Computed values

formula & space group & case & theory & result \\
\hline
SrPdSb & - & (112̄0)-oriented film, ~9 Å thick, indexed on the ordered crystal's axes, outermost Sb replaced by P & HSE06 hybrid DFT & density of states within about 0.2 eV of the Fermi energy 0.607 states/eV per atom \\
rhombohedral LaBr₂ & R3m, #160 & - & r2SCAN+D3(BJ) & density of states within about 0.2 eV of the Fermi energy 1.460 states/eV per atom; Fermi velocity averaged over the Fermi surface 1.121 10⁵ m/s \\
trigonal Pt₂NiAgAl₆ (112̄0) surface & P3m1, #156 & d_slab = 6.3 Å & r2SCAN meta-GGA & density of states within about 0.2 eV of the Fermi energy 0.373 states/eV per atom \\
tetragonal Pd₇InSb₂ (100) surface & I4/mmm, #139 & d_slab = 8.0 Å & DFT (PBEsol) & density of states within about 0.2 eV of the Fermi energy 0.456 states/eV per atom \\
tetragonal BaLa₂Zn₃ & P4/mmm, #123 & - & optPBE-vdW & density of states within about 0.2 eV of the Fermi energy 0.897 states/eV per atom \\
Hf2Si & I4/mcm & (100) surface, 9.8 Å film & HISS & density of states within about 0.2 eV of the Fermi energy 0.468 states/eV per atom \\
rhombohedral La₄Zn₂In (101̄1) surface & R3̄m, #166 & d_slab = 8.9 Å & BEEF-vdW & density of states within about 0.2 eV of the Fermi energy 1.087 states/eV per atom \\
tetragonal BaPd₂Sn₂ & P4/nmm, #129 & - & DFT (PBEsol) & density of states within about 0.2 eV of the Fermi energy 0.558 states/eV per atom \\
tetragonal HfFeGe (100) surface & I4/mmm, #139 & d_slab = 5.6 Å & mBEEF & density of states within about 0.2 eV of the Fermi energy 0.512 states/eV per atom; spin polarization ratio near the Fermi energy -15.36 %; highest spin moment of any atom 2.395 μ_B \\
orthorhombic La₃Cu & Imm2, #44 & - & WC & density of states within about 0.2 eV of the Fermi energy 1.189 states/eV per atom; Fermi velocity averaged over the Fermi surface 2.568 10⁵ m/s \\
tetragonal Ta₂NbMo₃ (110) surface & P4/mmm, #123 & d_slab = 9.0 Å & TASK & density of states within about 0.2 eV of the Fermi energy 0.764 states/eV per atom \\
cubic LiNi₂Si & Fm3̄m, #225 & - & optB86b-vdW & density of states within about 0.2 eV of the Fermi energy 0.568 states/eV per atom; Fermi velocity averaged over the Fermi surface 5.218 10⁵ m/s \\